Simulation summary

[PBEsol] TiMoCN in P3m1, +1% uniaxial strain along [0001]: density of states within about 0.2 eV of the Fermi level = 0.884 states/eV per atom, mean Fermi velocity = 2.604 10⁵ m/s, energy relative to the unstrained cell = 1.278 meV/atom, uniaxial stress, positive in tension = 4.206 GPa
[PBE] Hf2Ti2NbN5 in R3m: density of states within about 0.2 eV of the Fermi level = 0.370 states/eV per atom
[r2SCAN] Ge2PbC3 in P3m1, -1.5% uniaxial strain along [0001]: density of states within about 0.2 eV of the Fermi level = 0.108 states/eV per atom, energy relative to the unstrained cell = 2.592 meV/atom, uniaxial stress, positive in tension = -4.050 GPa
[PBE+D3(BJ)] CuSn3O4 in P4mm: density of states within about 0.2 eV of the Fermi level = 0.216 states/eV per atom
[r2SCAN] tungsten dioxide (WO2) in P42/mnm, same cell size and shape as PbO2: density of states within about 0.2 eV of the Fermi level = 1.117 states/eV per atom
[r2SCAN] HfReS2Se2, isolated sheet: density of states within about 0.2 eV of the Fermi level = 0.232 states/eV per atom
[WC] Li3SbTe4 in Pm-3m: density of states within about 0.2 eV of the Fermi level = 0.578 states/eV per atom
[PBEsol] Ti2CSi in R-3m, (0001) plane strained biaxially by -0.8%: density of states within about 0.2 eV of the Fermi level = 0.458 states/eV per atom, mean Fermi velocity = 4.087 10⁵ m/s, energy relative to the unstrained cell = 2.157 meV/atom, mean in-plane stress, positive in tension = -2.672 GPa
[vdW-DF-cx] SiSn in Fm-3m: density of states within about 0.2 eV of the Fermi level = 0.529 states/eV per atom, mean Fermi velocity = 12.70 10⁵ m/s, energy relative to the R-3m structure = 31.56 meV/atom
[PBE] CoAl2 in Cmcm: density of states within about 0.2 eV of the Fermi level = 0.486 states/eV per atom
[PBE] W4Cr2CN in P-3m1 (remark: doubtful): density of states within about 0.2 eV of the Fermi level = 0.696 states/eV per atom
[PBEsol] WPt2O6, isolated sheet: density of states within about 0.2 eV of the Fermi level = 0.835 states/eV per atom